Q: What does HSE06 give for Ag8Hg3Sn4TaSe16 (space group P1)?
A: The calculated least direct gap is 0.47 eV.

Task: estimate the HSE06 result for neutral V_O in SnGeO4 (space group Cmmm) (under oxygen-rich conditions).
Answer: defect formation energy 4.00 eV